{"compound": "amorphous InGaZnO₄ with a low mass density of 5.53 g cm⁻³", "system": "In atom (bonded to 5 O; 3.28 Å from the defect) at an O vacancy holding two H (charge 0; as two H on metals; the missing O was bonded to 3 In and 1 Ga; nearest metals Ga at 1.9 Å, In at 2.3 Å, In at 2.4 Å, In at 2.8 Å and Zn at 3.3 Å)", "method": "r²SCAN", "remark": "not checked against measurements; a learned potential made the glass; includes a lasting rearrangement of the glass; with the core hole its sign may differ", "initial-state In 1s binding-energy shift (relative to its element's mean in the defect-free film) [eV]": 0.32, "initial-state In 1s binding-energy shift (relative to the same atom without the defect) [eV]": 0.05}
{"compound": "amorphous mixed oxide of indium, gallium and zinc in the atomic proportions 2:1:1", "system": "In atom (neighbours O at 2.13, 2.19, 2.20, 2.23 and 2.25 Å; H at 1.79 Å; nearest metal In at 2.93 Å; 1.79 Å from the defect) at an O vacancy holding two H (charge 0; as two H on metals; the missing O was bonded to 1 In, 2 Ga and 1 Zn; nearest metals Ga at 1.7 Å, Zn at 1.8 Å, In at 2.2 Å, Ga at 3.1 Å and In at 3.7 Å)", "method": "r²SCAN", "remark": "not checked against measurements; a learned potential made the glass; with the core hole its sign may differ", "initial-state In 1s binding-energy shift (relative to its element's mean in the defect-free film) [eV]": 0.06, "initial-state In 1s binding-energy shift (relative to the same atom without the defect) [eV]": -0.24}
{"compound": "amorphous In-Zn oxide (In:Zn = 5:1)", "system": "In atom (bonded to 5 O; 2.87 Å from the defect) at an O vacancy holding two H (charge 0; as two H on metals; the missing O was bonded to 3 In; nearest metals In at 2.0 Å, In at 2.3 Å, In at 2.5 Å, Zn at 2.9 Å and In at 3.4 Å)", "method": "r²SCAN", "remark": "not checked against measurements; a learned potential made the glass; with the core hole its sign may differ", "initial-state In 1s binding-energy shift (relative to its element's mean in the defect-free film) [eV]": 0.24, "initial-state In 1s binding-energy shift (relative to the same atom without the defect) [eV]": -0.03}
{"compound": "a-In-Zn-O (cation ratio In:Zn = 1:5)", "system": "In atom (bonded to 6 O; 3.55 Å from the defect) at an O vacancy holding one H (charge -1; as H on metal; the missing O was bonded to 4 Zn; nearest metals Zn at 1.7 Å, Zn at 1.8 Å, Zn at 1.9 Å, Zn at 2.1 Å and Zn at 3.2 Å)", "method": "r²SCAN", "remark": "not checked against measurements; a learned potential made the glass; it may ionize in a larger cell; metals trap two of the electrons, and in HSE06 such forms are almost never as stable as charge +1; without the cell's charged background, about 0.2 eV higher per unit of positive charge; with the core hole its sign may differ", "initial-state In 1s binding-energy shift (relative to its element's mean in the defect-free film) [eV]": -0.48, "initial-state In 1s binding-energy shift (relative to the same atom without the defect) [eV]": 0.05}
{"compound": "a-In-Zn-O (cation ratio In:Zn = 2:1)", "system": "In atom (bonded to 5 O; 2.97 Å from the defect) at an O vacancy holding one H (charge +1; as H on metal; the missing O was bonded to 2 In and 2 Zn; nearest metals Zn at 1.8 Å, Zn at 2.0 Å, In at 2.1 Å, In at 3.0 Å and In at 3.7 Å)", "method": "r²SCAN", "remark": "not checked against measurements; a learned potential made the glass; includes a lasting rearrangement of the glass; without the cell's charged background, about 0.2 eV higher per unit of positive charge; with the core hole its sign may differ", "initial-state In 1s binding-energy shift (relative to its element's mean in the defect-free film) [eV]": 0.44, "initial-state In 1s binding-energy shift (relative to the same atom without the defect) [eV]": 0.37}
{"compound": "a-In-Ga-O (cation ratio In:Ga = 3:1)", "system": "In atom (neighbours O at 2.16, 2.18, 2.21, 2.29, 2.39 and 2.60 Å; H at 1.84 Å; nearest metal In at 3.28 Å; 1.84 Å from the defect) at interstitial H (charge -1; as H on metal; nearest metals In at 1.8 Å, In at 2.1 Å, In at 2.3 Å, In at 2.8 Å and In at 3.5 Å)", "method": "r²SCAN", "remark": "not checked against measurements; a learned potential made the glass; usually not the lowest form at this charge; without the cell's charged background, about 0.2 eV higher per unit of positive charge; with the core hole its sign may differ", "initial-state In 1s binding-energy shift (relative to its element's mean in the defect-free film) [eV]": 0.17, "initial-state In 1s binding-energy shift (relative to the same atom without the defect) [eV]": -0.22}
{"compound": "amorphous In-Ga-Zn oxide (In:Ga:Zn = 2:3:1)", "system": "In atom (bonded to 5 O; to 6 O without the defect; 2.86 Å from the defect) at an O vacancy with one H 2.9 Å away (charge -1; as H on metal; the missing O was bonded to 2 In and 2 Ga; the metals nearest to the vacant site are Zn at 0.9 Å, In at 2.2 Å, In at 2.4 Å, Ga at 2.6 Å and Zn at 3.4 Å)", "method": "r²SCAN", "remark": "not checked against measurements; a learned potential made the glass; metals trap two of the electrons, and in HSE06 such forms are almost never as stable as charge +1; without the cell's charged background, about 0.2 eV higher per unit of positive charge; with the core hole its sign may differ", "initial-state In 1s binding-energy shift (relative to its element's mean in the defect-free film) [eV]": 0.24, "initial-state In 1s binding-energy shift (relative to the same atom without the defect) [eV]": 0.25}
{"compound": "amorphous mixed oxide of indium, gallium and zinc in the atomic proportions 1:4:1", "system": "In atom (bonded to 5 O; 3.37 Å from the defect) at interstitial H (charge -1; as H on metal; nearest metals Ga at 1.6 Å, Zn at 2.7 Å, Ga at 3.1 Å, Ga at 3.2 Å and Zn at 3.3 Å)", "method": "r²SCAN", "remark": "not checked against measurements; a learned potential made the glass; usually not the lowest form at this charge; without the cell's charged background, about 0.2 eV higher per unit of positive charge; with the core hole its sign may differ", "initial-state In 1s binding-energy shift (relative to its element's mean in the defect-free film) [eV]": -0.18, "initial-state In 1s binding-energy shift (relative to the same atom without the defect) [eV]": -0.04}
{"compound": "amorphous In-Ga-Zn oxide (In:Ga:Zn = 4:1:1)", "system": "In atom (bonded to 6 O; 2.35 Å from the defect) at interstitial H (charge +1; as a hydroxyl; nearest metals In at 2.4 Å, In at 2.6 Å, In at 2.7 Å, Ga at 2.8 Å and Ga at 2.8 Å)", "method": "r²SCAN", "remark": "not checked against measurements; a learned potential made the glass; includes a lasting rearrangement of the glass; without the cell's charged background, about 0.2 eV higher per unit of positive charge; with the core hole its sign may differ", "initial-state In 1s binding-energy shift (relative to its element's mean in the defect-free film) [eV]": 0.33, "initial-state In 1s binding-energy shift (relative to the same atom without the defect) [eV]": 0.31}
{"compound": "amorphous mixed oxide of indium, gallium and zinc in the atomic proportions 1:2:1", "system": "In atom (bonded to 4 O; to 5 O without the defect; 2.37 Å from the defect) at an O vacancy (charge +2; the missing O was bonded to 1 In and 2 Ga; nearest metals Ga at 2.0 Å, In at 2.4 Å, Ga at 3.0 Å, Ga at 3.1 Å and Ga at 3.2 Å)", "method": "r²SCAN", "remark": "not checked against measurements; a learned potential made the glass; without the cell's charged background, about 0.2 eV higher per unit of positive charge; with the core hole its sign may differ", "initial-state In 1s binding-energy shift (relative to its element's mean in the defect-free film) [eV]": -0.05, "initial-state In 1s binding-energy shift (relative to the same atom without the defect) [eV]": 0.28}
{"compound": "amorphous mixed oxide of indium, gallium and zinc in the atomic proportions 10:1:1", "system": "In atom (bonded to 5 O; 3.97 Å from the defect) at interstitial H (charge -1; as H on metal; nearest metals In at 1.9 Å, In at 2.2 Å, Ga at 2.9 Å, Zn at 2.9 Å and In at 3.1 Å)", "method": "r²SCAN", "remark": "not checked against measurements; a learned potential made the glass; usually not the lowest form at this charge; without the cell's charged background, about 0.2 eV higher per unit of positive charge; with the core hole its sign may differ", "initial-state In 1s binding-energy shift (relative to its element's mean in the defect-free film) [eV]": 0.10, "initial-state In 1s binding-energy shift (relative to the same atom without the defect) [eV]": 0.04}
{"compound": "amorphous mixed oxide of indium, gallium and zinc in the atomic proportions 3:2:1", "system": "In atom (bonded to 5 O; 2.48 Å from the defect) at an O vacancy (charge 0; the missing O was bonded to 1 In, 1 Ga and 1 Zn; nearest metals Zn at 1.5 Å, Ga at 1.7 Å, In at 2.5 Å, In at 3.1 Å and Ga at 3.4 Å)", "method": "r²SCAN", "remark": "not checked against measurements; a learned potential made the glass; with the core hole its sign may differ", "initial-state In 1s binding-energy shift (relative to its element's mean in the defect-free film) [eV]": 0.43, "initial-state In 1s binding-energy shift (relative to the same atom without the defect) [eV]": 0.29}
{"compound": "amorphous In-Ga-Zn oxide (In:Ga:Zn = 3:1:1)", "system": "In atom (bonded to 5 O; 3.44 Å from the defect) at interstitial H (charge +1; as a hydroxyl; nearest metals In at 2.4 Å, Zn at 2.6 Å, In at 2.6 Å, In at 2.9 Å and Ga at 3.0 Å)", "method": "r²SCAN", "remark": "not checked against measurements; a learned potential made the glass; without the cell's charged background, about 0.2 eV higher per unit of positive charge; with the core hole its sign may differ", "initial-state In 1s binding-energy shift (relative to its element's mean in the defect-free film) [eV]": 0.29, "initial-state In 1s binding-energy shift (relative to the same atom without the defect) [eV]": -0.03}
{"compound": "amorphous mixed oxide of indium, gallium and zinc in the atomic proportions 1:1:2", "system": "In atom (bonded to 5 O and 1 H; to 5 O without the defect; 2.18 Å from the defect) at interstitial H (charge -1; as H on metal; nearest metals Ga at 1.7 Å, Zn at 2.2 Å, In at 2.2 Å, Zn at 2.8 Å and In at 3.1 Å)", "method": "r²SCAN", "remark": "not checked against measurements; a learned potential made the glass; usually not the lowest form at this charge; without the cell's charged background, about 0.2 eV higher per unit of positive charge; with the core hole its sign may differ", "initial-state In 1s binding-energy shift (relative to its element's mean in the defect-free film) [eV]": 0.08, "initial-state In 1s binding-energy shift (relative to the same atom without the defect) [eV]": -0.21}
{"compound": "amorphous In-Ga-Zn oxide (In:Ga:Zn = 2:1:3)", "system": "In atom (bonded to 6 O; 3.91 Å from the defect) at interstitial H (charge -1; as H on metal; nearest metals Zn at 1.6 Å, In at 1.9 Å, In at 3.1 Å, In at 3.3 Å and Zn at 3.5 Å)", "method": "r²SCAN", "remark": "not checked against measurements; a learned potential made the glass; usually not the lowest form at this charge; without the cell's charged background, about 0.2 eV higher per unit of positive charge; with the core hole its sign may differ", "initial-state In 1s binding-energy shift (relative to its element's mean in the defect-free film) [eV]": 0.14, "initial-state In 1s binding-energy shift (relative to the same atom without the defect) [eV]": -0.01}
{"compound": "amorphous mixed oxide of indium, gallium and zinc in the atomic proportions 5:1:6", "system": "In atom (bonded to 5 O; 2.46 Å from the defect) at interstitial H (charge +1; as a hydroxyl; nearest metals Zn at 2.2 Å, In at 2.5 Å, Zn at 2.5 Å, In at 2.5 Å and In at 2.6 Å)", "method": "r²SCAN", "remark": "not checked against measurements; a learned potential made the glass; without the cell's charged background, about 0.2 eV higher per unit of positive charge; with the core hole its sign may differ", "initial-state In 1s binding-energy shift (relative to its element's mean in the defect-free film) [eV]": -0.05, "initial-state In 1s binding-energy shift (relative to the same atom without the defect) [eV]": -0.01}